DFT results

Formula	Space group	Case	Method	Remark	Result
amorphous Ga-Zn oxide (Ga:Zn = 5:1)	-	Zn atom (bonded to 4 O at 1.92 to 1.95 Å), defect-free, quenched sample 8	HSE06 on r2SCAN geometries	such values missed their lab check; a learned potential made the glass	quadrupole coupling C_Q of ⁶⁷Zn 13.2 MHz
the gas-phase addition Mo((CH3)3CN)2Cl2 + BCl3 → Mo(BCl2NC(CH3)3)((CH3)3CN)Cl3	-	-	ωB97M-V//ωB97X-D3(BJ)	not checked against measurements	activation enthalpy at 298 K (from separated reactants, singlet path) 9.8 kJ/mol
amorphous InGaZnO4 with 6.9 OH per nm²	-	band of the bend of OH bonded to Ga and In (one mode per cell) at the reacting site before the step O-H* + O-Si(SiCl3)Cl2* → (O)2Si(SiCl3)Cl* + HCl (earlier: Si2Cl6 binds at O-H and loses Cl as HCl; SiCl3 = trichlorosilyl), 1.2 nm² cell	r2SCAN+rVV10	such values missed their lab check in r2SCAN+rVV10; one small patch, and a learned potential made the glass	harmonic wavenumber 991 cm-1; harmonic wavenumber with D in place of H 742 cm-1
CH$_{3}$C(O)OOH + Si(OH)$_{3}$(SiH$_{2}$F) → CH$_{3}$COOH + Si(OH)$_{3}$(OSiH$_{2}$F) (in water)	-	undissociated solutes at 1 mol L⁻¹ in pure water, no explicit solvent molecules	LC-ωPBE-D3(BJ)/SMD//B3LYP-D4	checked against only a few measurements	Gibbs energy of reaction at 25 °C -574.2 kJ/mol
reaction Cu(hfac)* → Cu* + hfac* on Al/Cu-terminated η2-CuAl(001) (axes b < c < a)	-	hfac: hexafluoroacetylacetonate	r2SCAN+rVV10//rev-vdW-DF2	this method puts whole depositions too far uphill	reaction energy (each species adsorbed separately) 0.44 eV
amorphous In-Ga oxide (In:Ga = 1:2)	-	O atom (bonded to 1 In and 2 Ga at 1.83 to 2.12 Å) (the higher in coupling of 2 such), defect-free, quenched sample 8	HSE06 on r2SCAN geometries	such values missed their lab check; a learned potential made the glass	quadrupole coupling C_Q of ¹⁷O 6.47 MHz
free-standing rock-salt (Fm-3m) ZnO(110) slab with 10 cation layers	-	2 by 2 cell, each surface having taken up 3 H$_{2}$O for every 51 Å²	r2SCAN on r2SCAN+rVV10 geometries	not checked against measurements	energy relative to the bulk wurtzite (P63mc) phase and free H2O at 0 K 202.5 meV per cation; energy of the crystal that it was cut from relative to the bulk wurtzite (P63mc) phase 203.3 meV per cation
H2O attack and B-N bond breaking in B(OH)$_{2}$-NHBH$_{2}$ (cluster representing boron nitride), in water	-	associative reaction in pure water with 3 more waters included explicitly	r2SCAN-D4/SMD//B3LYP-D4	this method missed its lab check; in ωB97M-V/SMD it lies below a neighboring minimum, so is no barrier from that side	Gibbs energy of the third transition state relative to the separated reactants (B-N breaks, 25 °C) 61.0 kJ/mol
alpha-Al2O3	R-3c	interstitial Al, net spin 0 μB at charge +1 and 1 μB at charge 0, in a metastable form at charge +1	HSE06	-	transition level above valence band (+1/0) 7.06 eV; transition level below conduction band (+1/0) 1.05 eV
amorphous In-Zn oxide (In:Zn = 1:5)	-	O atom (bonded to 4 Zn; 3.58 Å from the defect) at interstitial H (charge -1; as a hydroxyl; nearest metals Zn at 2.4 Å, Zn at 2.5 Å, Zn at 2.7 Å, Zn at 2.8 Å and In at 2.8 Å)	LAK on r2SCAN geometries	such values missed their lab check; a learned potential made the glass; it may ionize in a larger cell; metals trap two of the electrons, and in HSE06 such forms are almost never as stable as charge +1; includes a lasting rearrangement of the glass	quadrupole coupling C_Q of ¹⁷O 3.56 MHz
Br-covered Cu(111) at a coverage of 18.2 Br atoms/nm², starting from the clean surface	-	removal of one surface atom as Cu(g), cell area 0.66 nm²	rev-vdW-DF2//r2SCAN+rVV10	not checked against measurements; a lower structure may exist; a rebuilt layer, which a real surface needn't reach; an upper bound; r2SCAN+rVV10's magnetism here may be an artefact	removal energy (at the easiest site found, with any ligands taken from the surface) 3.49 eV
reaction TiCpCl3* → TiCpCl2* + Cl* on Si-terminated C54-TiSi2(111) precovered with 7.3 CH3 per nm²	-	A = 1.36 nm²	harmonic transition-state theory on RPBE//rev-vdW-DF2	the barrier may be too high, as the path starts above the reactants' lowest state; the surface itself rearranges; counts from the reactant's rearranged layer; the top may be too high, as its layer is in a higher form than the reactant's; may include a further rebuilding of the surface; may be too fast, as any rise to the separated fragments isn't counted	log10 of the reaction probability per collision from the gas (300 °C, if the layer doesn't block it) -26.1